Computed values

| Compound | Symmetry | Case | Functional | Remark | Oxygen-17 hyperfine interaction tensor eigenvalue closest to zero [MHz] | Oxygen-17 hyperfine interaction tensor eigenvalue with the middle absolute value [MHz] | ¹⁷O HFC principal value Aii (greatest in magnitude) [MHz] | Core-polarization contribution to the ¹⁷O isotropic hyperfine coupling constant [MHz] |
|---|---|---|---|---|---|---|---|---|
| low quartz (silicon dioxide) | - | N incorporated on the O sublattice (N(O)), charge 0, spin 1/2, about C1 symmetry, nucleus: O with 2 Si at 1.61 to 1.62 Å, 2.67 Å from the atom with the most spin | hybrid DFT (HSE06) | - | 1.50 | 1.70 | -9.58 | 2.75 |
| monoclinic HfO2 | P21/c | C on O's site, charge +1, spin 1/2, on the O site with 3 Hf at a mean 2.08 Å, about C1 symmetry, nucleus: O with 3 Hf at 2.05 to 2.13 Å, 2.72 Å from the atom with the most spin | hybrid DFT (HSE06) | - | -3.99 | -4.33 | -16.4 | 3.14 |
| antiferrodistortive strontium titanium oxide | - | defect pair of a Sr monovacancy and H in an interstitial position (V(Sr)–Hᵢ), charge 0, spin 1/2, about C1 symmetry, nucleus: O with 2 Ti at 1.88 to 2.09 Å and 2 Sr at 2.67 to 2.68 Å, 2.66 Å from the atom with the most spin | hybrid DFT (HSE06) | this charge is never the stable one; some of the distortion may be the host's own | 1.98 | 2.21 | -33.9 | 10.4 |
| α-aluminium oxide | - | Fe in an interstitial position (Feᵢ), charge +1, spin 3/2, about Ci symmetry, nucleus: O with 4 Al at 1.88 to 2.04 Å and 1 Fe at 2.08 Å, 2.08 Å from the atom with the most spin, mean of 2 alike | hybrid DFT (HSE06) | - | -11.5 | -12.5 | -20.3 | 1.45 |
| monoclinic gallia | - | Mg incorporated on the Ga sublattice (Mg(Ga)), charge 0, spin 1/2, on the Ga site with 6 O at a mean 2.00 Å, about C1 symmetry, nucleus: O with 3 Ga at 1.84 to 1.96 Å, 3.05 Å from the atom with the most spin | hybrid DFT (HSE06) | - | 0.05 | 0.16 | -11.6 | 3.05 |
| HfZrO4 | Pc | La on Hf's site, polar orthorhombic phase, Hf and Zr in alternate (001) planes, charge +1, spin 1, about C1 symmetry, nucleus: O with 1 O at 2.08 Å, 2 Hf at 2.20 to 2.26 Å and 2 Zr at 2.21 to 2.32 Å, 6.37 Å from the atom with the most spin | hybrid DFT (HSE06) | a lower, rearranged state exists; the defect's images may have set the spin's place | -2.58 | -2.75 | -98.8 | 27.4 |
| hexagonal lanthanum(III) oxide | P3̄m1 | defect pair of an O monovacancy and H in an interstitial position (V(O)–Hᵢ), charge -2, spin 3/2, on the O site with 4 La at a mean 2.39 Å, about C3v symmetry, nucleus: O with 4 La at 2.34 to 2.44 Å, 4.62 Å from the atom with the most spin, mean of 3 alike | hybrid DFT (HSE06) | the ground state is unsure | -0.07 | 0.11 | -1.74 | 0.46 |
| rutile (titania) | - | oxygen–titanium divacancy (V(O)–V(Ti)), charge -1, spin 1/2, about C1 symmetry, nucleus: O with 2 Ti at 1.75 to 1.86 Å, 2.77 Å from the atom with the most spin | hybrid DFT (HSE06) | this charge is never the stable one | -0.83 | -1.05 | -11.8 | 3.37 |
| IGZO (InGaZnO₄) | P2/m | defect pair of Si incorporated on the Ga sublattice and an O interstitial (Si(Ga)–Oᵢ), Ga and Zn ordered in rows, charge 0, spin 1/2, about C1 symmetry, nucleus: O with 2 Ga at 1.82 to 2.11 Å and 2 Zn at 1.98 to 2.00 Å, 2.53 Å from the atom with the most spin | hybrid DFT (HSE06) | this charge is never the stable one | -9.12 | -9.32 | -19.2 | 2.42 |
| bixbyite indium sesquioxide | Ia3̄ | In monovacancy (V(In)), charge +2, spin 3/2, on the In site with 6 O at a mean 2.19 Å, about C2 symmetry, nucleus: O with 3 In at 2.17 to 2.27 Å, with the most spin, mean of 2 alike | hybrid DFT (HSE06) | a lower, rearranged state exists; the state is in doubt; the ground state is unsure | 27.6 | 27.8 | -103 | 37.6 |
| HfSiO4 | I41/amd | vacancy of Hf, charge -3, spin 1/2, about Cs symmetry, nucleus: O with 1 Si at 1.69 Å and 1 Hf at 2.35 Å, with the most spin | hybrid DFT (HSE06) | this charge is never the stable one | 89.6 | 92.9 | -299 | 110 |
| baddeleyite (zirconium oxide) | - | defect pair of F in an interstitial position and H in an interstitial position (Fᵢ–Hᵢ), charge +1, spin 1/2, about C1 symmetry, nucleus: O with 1 F at 2.14 Å, 3 Zr at 2.19 to 2.23 Å and 1 O at 2.25 Å, with the most spin | hybrid DFT (HSE06) | - | 52.6 | 53.0 | -295 | 100 |
| wurtzite ZnO | P63mc | Cu on Zn's site, charge 0, spin 1/2, about Cs symmetry, nucleus: O with 1 Cu at 1.89 Å and 3 Zn at 1.99 Å, 1.89 Å from the atom with the most spin | hybrid DFT (HSE06) | its structure isn't quite that of the measured centre | -24.8 | -24.8 | -77.2 | 13.8 |
| zincblende silicon carbide | - | defect pair of O incorporated on the C sublattice and a C monovacancy (O(C)–V(C)), 3C polytype, charge +1, spin 1/2, about Cs symmetry, nucleus: O with 3 Si at 1.84 to 1.85 Å, part of the defect, 3.72 Å from the atom with the most spin | hybrid DFT (HSE06) | - | 4.25 | 4.28 | 5.02 | -0.27 |
| sinoite (disilicon dinitride oxide) | - | O monovacancy (V(O)), charge -1, spin 1/2, about C1 symmetry, nucleus: O with 2 Si at 1.63 Å, 3.64 Å from the atom with the most spin | hybrid DFT (HSE06) | - | -5.89 | -5.93 | -16.7 | 2.69 |
| magnesia (MgO) | - | oxygen divacancy (V(O)–V(O)), charge +1, spin 1/2, about D2h symmetry, nucleus: O with 6 Mg at 2.09 to 2.13 Å, 2.09 Å from the atom with the most spin, mean of 8 alike | hybrid DFT (HSE06) | - | -6.93 | -6.96 | -13.6 | 1.63 |